{"formula": "Li1 Mo2 O8 Sc1 W1", "sg": "#36", "xc": "HSE06", "calculated band gap [eV]": 2.4}
{"formula": "schafarzikite-type ZnSb2O4", "xc": "r2SCAN", "bulk modulus [GPa]": 54}
{"formula": "Ga3 K1 P4 Zn1", "sg": "#160", "xc": "r2SCAN", "formation energy [eV per atom]": -0.5}
{"formula": "Sc1 Te6 Y1", "sg": "#38", "xc": "PBEsol", "formation energy [eV per atom]": -0.8}